Pt2LaCaSi4 (Amm2, No. 38) | r2SCAN+rVV10 | density of states within about 0.2 eV of the Fermi energy: 0.372 states/eV per atom
6R-TaSe2 (R3m) | r2SCAN+D3(BJ)-ATM | density of states within about 0.2 eV of the Fermi energy: 0.604 states/eV per atom
Sn3Si2 (R-3m, No. 166), under biaxial strain of +2% in the (0001) plane, other dimensions fixed | PBEsol | density of states within about 0.2 eV of the Fermi energy: 0.051 states/eV per atom | strain energy: 9.131 meV/atom | average of the two in-plane principal stresses (tension taken as positive): 2.474 GPa
NiO2 (I41/amd) | HSE06 | density of states within about 0.2 eV of the Fermi energy: 0.106 states/eV per atom
Ti2TaSiC4 (P3m1, No. 156) | LDA | density of states within about 0.2 eV of the Fermi energy: 0.300 states/eV per atom
GaPt6Pd2 (Imm2, No. 44) | HSE06 | density of states within about 0.2 eV of the Fermi energy: 0.783 states/eV per atom
Pd8Mn (I4/mmm, No. 139) | HLE17 | density of states within about 0.2 eV of the Fermi energy: 0.888 states/eV per atom | spin polarisation of the electronic states near the Fermi level: -41.62 % | highest spin magnetic moment among all atomic sites: 4.370 μ_B
Ga2AlN2As (Imm2) | rMS-RPBEl | density of states within about 0.2 eV of the Fermi energy: 0.086 states/eV per atom
FeSi (P21/c, No. 14), under uniaxial strain of +1.6% in the [100] direction | PBEsol | density of states within about 0.2 eV of the Fermi energy: 0.948 states/eV per atom | spin polarisation of the electronic states near the Fermi level: -24.23 % | highest spin magnetic moment among all atomic sites: 0.791 μ_B | strain energy: 3.183 meV/atom | uniaxial stress (+ tensile, − compressive): 5.583 GPa
V3Te2Se4 (Cm, No. 8), under uniaxial strain of +1% in the [010] direction | rev-vdW-DF2 | density of states within about 0.2 eV of the Fermi energy: 0.544 states/eV per atom | strain energy: 0.540 meV/atom | uniaxial stress (+ tensile, − compressive): 0.910 GPa
Hf5C4O (R-3m, No. 166) | r2SCAN | density of states within about 0.2 eV of the Fermi energy: 0.267 states/eV per atom | Voigt–Reuss–Hill shear modulus: 166.3 GPa | polycrystalline Young's modulus (Hill): 402.9 GPa | elastic constant C11: 477.9 GPa | elastic constant C12: 108.1 GPa | elastic constant C13: 123.3 GPa
Ru4TaNb3 (P4/mmm, No. 123) | WC | density of states within about 0.2 eV of the Fermi energy: 0.897 states/eV per atom
ZnAu2Sc (Fm-3m, No. 225) | HSE06 | density of states within about 0.2 eV of the Fermi energy: 0.396 states/eV per atom | mean Fermi velocity ⟨vF⟩: 9.266 10⁵ m/s
InAl4N2As3 (R3m) | r2SCAN | density of states within about 0.2 eV of the Fermi energy: 0.056 states/eV per atom
NiCo3 (R-3m, No. 166), +3% (0001) biaxial strain | PBEsol | density of states within about 0.2 eV of the Fermi energy: 1.151 states/eV per atom | mean Fermi velocity ⟨vF⟩: 2.879 10⁵ m/s | spin polarisation of the electronic states near the Fermi level: -73.55 % | highest spin magnetic moment among all atomic sites: 1.755 μ_B | strain energy: 26.29 meV/atom | average of the two in-plane principal stresses (tension taken as positive): 13.38 GPa
PtAg2Au2 (Cm) | HSEsol | density of states within about 0.2 eV of the Fermi energy: 0.247 states/eV per atom